Relaxed structures from a DFT study of Ge on Si's site next to O on C's site in SiC (P63mc)

They can include metastable forms and reference structures, such as a clean host or a free molecule. Learned potentials proposed many of the starting structures, and made any amorphous part.

A periodic cell (C199GeOSi199), relaxed in r2SCAN:
400
Lattice="15.3894 0 0 -7.6947 13.3276 0 0 0 20.1543" pbc="T T T"
Si -0.004 0.005 0.004
Si 3.076 0 0
Si 6.154 0 -0.001
Si 1.532 2.665 0.005
Si 4.612 2.666 0
Si 3.074 5.332 0.001
Si 6.151 5.333 -0.001
Si 1.536 7.998 0
Si 4.613 7.998 0.001
Si 7.69 7.999 -0.001
Si -3.08 10.662 -0.001
Si -0.002 10.662 -0.001
Si 3.075 10.663 0
Si 6.152 10.664 0
Si 9.23 10.665 0.001
C -0.007 0.011 1.899
C 3.075 0 1.888
C 6.154 0 1.887
C 9.23 0 1.886
C 1.526 2.664 1.9
C 4.609 2.666 1.888
C 7.683 2.669 1.883
C 10.751 2.672 1.866
C 13.834 2.673 1.88
C -0.001 5.336 1.875
C 3.071 5.331 1.891
C 6.148 5.334 1.888
C 9.223 5.336 1.883
C 12.295 5.343 1.87
C -1.542 7.998 1.886
C 1.535 7.997 1.89
C 4.612 7.999 1.89
C 7.688 8.001 1.888
C 10.764 8.004 1.884
C -3.08 10.663 1.888
C -0.001 10.662 1.889
C 3.074 10.663 1.89
C 6.151 10.666 1.89
C 9.228 10.669 1.89
C 4.611 13.321 1.869
Si -0.021 1.788 2.532
Si 3.073 1.775 2.52
Si 6.147 1.777 2.516
Si 9.218 1.778 2.508
Si 12.279 1.769 2.471
Si 1.532 4.443 2.522
Si 4.61 4.443 2.52
Si 7.685 4.445 2.516
Si 10.761 4.448 2.505
Si -1.551 4.467 2.481
Si -3.087 7.119 2.51
Si -0.004 7.108 2.519
Si 3.073 7.108 2.522
Si 6.15 7.111 2.52
Si 9.226 7.113 2.516
Si -4.622 9.78 2.518
Si -1.54 9.774 2.519
Si 1.537 9.773 2.522
Si 4.614 9.776 2.521
Si 7.69 9.778 2.52
Si -6.16 12.446 2.523
Si -3.079 12.439 2.518
Si -0.002 12.438 2.518
Si 3.076 12.441 2.519
Si 6.15 12.444 2.519
C 12.252 1.767 4.338
C 3.07 1.77 4.409
C 6.145 1.774 4.411
C 9.207 1.776 4.401
C 1.53 4.438 4.418
C 4.609 4.44 4.416
C 7.683 4.445 4.412
C 10.756 4.449 4.403
C -1.563 4.485 4.357
C -3.09 7.127 4.403
C -0.004 7.1 4.417
C 3.075 7.105 4.417
C 6.151 7.111 4.415
C 9.226 7.115 4.412
C -4.622 9.784 4.412
C -1.537 9.771 4.414
C 1.542 9.772 4.418
C 4.617 9.777 4.417
C 7.692 9.781 4.416
C -3.074 12.436 4.413
C 0.003 12.437 4.414
C 3.084 12.446 4.421
C 6.154 12.448 4.417
C -6.161 12.453 4.418
C -0.059 1.811 4.467
Si 13.727 2.723 4.886
Si 9.234 0.002 5.036
Si 12.32 0.022 5.038
Si 1.539 2.664 5.048
Si 4.61 2.663 5.04
Si 7.677 2.666 5.034
Si 10.733 2.668 5.014
Si -0.015 5.315 5.039
Si 3.07 5.327 5.043
Si 6.146 5.333 5.039
Si 9.218 5.338 5.034
Si 12.288 5.358 5.015
Si -1.54 7.994 5.037
Si 1.535 7.991 5.041
Si 4.613 7.998 5.039
Si 7.688 8.003 5.038
Si 10.763 8.009 5.034
Si -6.159 10.671 5.04
Si -3.075 10.66 5.037
Si 0.003 10.659 5.039
Si 3.081 10.667 5.041
Si 6.154 10.67 5.04
Si -4.611 13.324 5.039
Si -1.536 13.325 5.037
Si 15.381 0.009 5.052
O 13.289 2.888 6.493
C 9.251 0.004 6.925
C 12.382 0.085 6.938
C 1.659 2.605 6.912
C 4.639 2.658 6.929
C 7.675 2.665 6.923
C 10.689 2.676 6.911
C -0.038 5.273 6.922
C 3.074 5.32 6.932
C 6.146 5.334 6.929
C 9.213 5.342 6.924
C 12.27 5.379 6.91
C -4.626 8.011 6.924
C -1.537 7.983 6.926
C 1.536 7.979 6.93
C 4.615 7.999 6.928
C 7.688 8.005 6.928
C -3.063 10.649 6.927
C -6.145 10.658 6.929
C 0.01 10.656 6.928
C 3.094 10.68 6.93
C 6.162 10.674 6.93
C -7.641 13.303 6.933
C -4.576 13.299 6.928
C -1.521 13.32 6.926
Si 12.162 3.627 7.48
Si 1.6 0.857 7.559
Si 4.64 0.881 7.559
Si 7.706 0.889 7.556
Si 10.788 0.908 7.556
Si 14.003 0.929 7.645
Ge 0.008 3.337 7.649
Si 3.109 3.543 7.566
Si 6.154 3.554 7.558
Si 9.188 3.563 7.555
Si -1.545 6.199 7.555
Si 1.517 6.179 7.56
Si 4.608 6.221 7.56
Si 7.68 6.229 7.557
Si 10.745 6.247 7.554
Si -3.073 8.876 7.557
Si 0.002 8.875 7.557
Si 3.079 8.887 7.559
Si 6.151 8.893 7.559
Si 9.231 8.89 7.558
Si -4.598 11.534 7.56
Si -1.527 11.543 7.557
Si 7.71 11.542 7.564
Si 1.548 11.554 7.556
Si 4.643 11.592 7.56
C 12.34 3.537 9.379
C 10.774 6.217 9.449
C 1.556 0.883 9.461
C 4.63 0.884 9.456
C 7.704 0.888 9.453
C 10.784 0.887 9.451
C 13.871 0.873 9.512
C 3.094 3.548 9.463
C 6.163 3.554 9.455
C 9.237 3.556 9.45
C -1.529 6.21 9.452
C 1.541 6.212 9.457
C 4.617 6.22 9.456
C 7.694 6.222 9.453
C -3.072 8.878 9.453
C 0.004 8.881 9.453
C 3.08 8.886 9.454
C 6.157 8.888 9.455
C 9.237 8.882 9.454
C -4.606 11.544 9.456
C -1.531 11.546 9.453
C 7.707 11.546 9.46
C 1.545 11.551 9.452
C 4.625 11.556 9.455
C 0.038 3.551 9.594
Si 9.242 -0.001 10.075
Si -1.521 2.659 10.102
Si 1.572 2.655 10.12
Si 4.629 2.661 10.083
Si 7.7 2.665 10.078
Si 10.784 2.662 10.057
Si -3.067 5.323 10.055
Si 0.012 5.333 10.105
Si 3.081 5.326 10.08
Si 6.157 5.331 10.077
Si 9.233 5.332 10.075
Si -4.613 7.993 10.077
Si -1.533 7.989 10.075
Si 1.543 7.992 10.075
Si 4.619 7.997 10.077
Si 7.696 7.998 10.077
Si -6.146 10.657 10.081
Si -3.069 10.656 10.078
Si 0.007 10.658 10.075
Si 3.084 10.663 10.074
Si 6.162 10.664 10.079
Si -7.67 13.316 10.1
Si -4.602 13.321 10.083
Si -1.529 13.324 10.077
Si 4.624 13.323 10.091
C 9.24 -0.001 11.964
C 1.558 2.655 11.999
C 4.625 2.661 11.973
C 7.7 2.664 11.966
C 10.782 2.668 11.952
C 13.845 2.665 11.986
C 0.004 5.338 11.989
C 3.081 5.328 11.971
C 6.158 5.33 11.967
C 9.235 5.331 11.964
C 12.315 5.322 11.951
C -4.613 7.994 11.965
C -1.534 7.993 11.965
C 1.543 7.995 11.966
C 4.619 7.996 11.967
C 7.697 7.997 11.966
C -6.149 10.66 11.97
C -3.071 10.658 11.967
C 0.006 10.659 11.965
C 3.083 10.662 11.965
C 6.16 10.663 11.968
C -7.682 13.324 11.983
C -4.606 13.323 11.973
C -1.531 13.325 11.967
C 4.618 13.326 11.977
Si 0.006 1.775 12.608
Si 3.092 1.769 12.614
Si 6.163 1.774 12.599
Si 9.24 1.777 12.589
Si 12.312 1.776 12.604
Si -1.536 4.443 12.604
Si 1.544 4.441 12.608
Si 4.62 4.44 12.599
Si 7.697 4.442 12.595
Si 10.776 4.442 12.589
Si -3.074 7.103 12.589
Si 0.004 7.11 12.606
Si 3.081 7.106 12.598
Si 6.158 7.108 12.597
Si 9.236 7.108 12.595
Si -4.611 9.771 12.598
Si -1.534 9.77 12.596
Si 1.544 9.772 12.595
Si 4.621 9.773 12.597
Si 7.699 9.773 12.598
Si -6.145 12.435 12.606
Si -3.069 12.434 12.599
Si 0.006 12.437 12.596
Si 3.081 12.437 12.6
Si 6.161 12.438 12.602
C 0.001 1.776 14.5
C 3.085 1.772 14.505
C 6.159 1.775 14.494
C 9.237 1.777 14.487
C 12.31 1.776 14.497
C -1.539 4.444 14.497
C 1.542 4.442 14.501
C 4.619 4.441 14.495
C 7.695 4.442 14.49
C 10.774 4.442 14.487
C -3.076 7.106 14.487
C 0.002 7.111 14.499
C 3.08 7.107 14.494
C 6.157 7.108 14.492
C 9.235 7.108 14.49
C -4.614 9.773 14.493
C -1.536 9.772 14.492
C 1.542 9.773 14.491
C 4.619 9.773 14.493
C 7.697 9.774 14.493
C -6.15 12.437 14.5
C -3.074 12.437 14.495
C 0.003 12.438 14.491
C 3.079 12.437 14.494
C 6.158 12.439 14.496
Si 0.003 -0.001 15.119
Si 9.235 0 15.113
Si 12.312 -0.001 15.117
Si -1.539 2.666 15.117
Si 1.543 2.664 15.12
Si 4.621 2.664 15.121
Si 7.697 2.665 15.112
Si 10.773 2.666 15.114
Si -3.078 5.331 15.114
Si 0.001 5.332 15.118
Si 3.08 5.33 15.119
Si 6.157 5.331 15.115
Si 9.234 5.331 15.111
Si -4.615 7.996 15.112
Si -1.538 7.996 15.115
Si 1.541 7.997 15.117
Si 4.618 7.996 15.116
Si 7.696 7.997 15.115
Si -6.153 10.661 15.118
Si -3.075 10.66 15.116
Si 0.002 10.661 15.114
Si 3.079 10.661 15.115
Si 6.158 10.662 15.117
Si -4.612 13.325 15.123
Si -1.536 13.326 15.116
C 0 0 17.008
C 3.078 -0.001 17.01
C 6.156 0 17.005
C 9.232 0 17.002
C 12.311 -0.001 17.005
C -1.54 2.666 17.005
C 1.539 2.665 17.009
C 4.617 2.666 17.009
C 7.693 2.666 17.001
C 10.77 2.667 17.002
C -0.001 5.332 17.006
C 3.078 5.331 17.007
C 6.155 5.332 17.004
C 9.231 5.333 16.999
C 12.309 5.333 17.002
C -4.618 7.998 17.002
C -1.541 7.997 17.004
C 1.539 7.998 17.006
C 4.616 7.997 17.006
C 7.694 7.998 17.004
C -6.156 10.663 17.007
C -3.078 10.662 17.005
C 0 10.662 17.004
C 3.077 10.661 17.004
C 6.156 10.662 17.005
Si 1.538 0.888 17.639
Si 4.617 0.888 17.637
Si 7.694 0.889 17.633
Si 10.77 0.889 17.63
Si 13.85 0.889 17.634
Si -0.001 3.554 17.635
Si 3.076 3.554 17.639
Si 6.154 3.555 17.635
Si 9.229 3.557 17.629
Si 12.309 3.556 17.63
Si -1.541 6.221 17.632
Si 1.539 6.221 17.634
Si 4.616 6.22 17.636
Si 7.692 6.221 17.633
Si 10.769 6.222 17.63
Si -3.079 8.885 17.634
Si -0.001 8.885 17.634
Si 3.077 8.886 17.636
Si 6.155 8.886 17.635
Si 9.232 8.886 17.634
Si -4.617 11.55 17.637
Si 4.616 11.549 17.633
Si -1.539 11.55 17.635
Si 1.538 11.551 17.633
Si 7.694 11.552 17.638
C 1.536 0.889 19.535
C 4.615 0.889 19.532
C 7.692 0.89 19.529
C 10.768 0.89 19.524
C 13.847 0.89 19.528
C -0.004 3.555 19.529
C 3.072 3.554 19.535
C 6.15 3.556 19.529
C 9.224 3.559 19.522
C 12.305 3.557 19.524
C -1.543 6.221 19.526
C 1.538 6.222 19.528
C 4.613 6.221 19.532
C 7.688 6.223 19.528
C 10.764 6.224 19.523
C -3.081 8.886 19.529
C -0.002 8.886 19.53
C 3.075 8.886 19.532
C 6.152 8.887 19.531
C 9.229 8.889 19.53
C 4.614 11.548 19.525
C -4.619 11.551 19.532
C -1.541 11.551 19.53
C 1.537 11.551 19.529
C 7.691 11.555 19.535
Si 7.688 2.668 20.149
Si 10.761 2.67 20.138
Si 13.845 2.668 20.145
Si -0.001 5.335 20.145
Si 9.226 5.335 20.148
Si 12.302 5.337 20.14
Si 10.767 8 20.15
Si 4.612 13.323 20.141
Si 9.231 0 20.15
Si -1.542 7.998 20.151
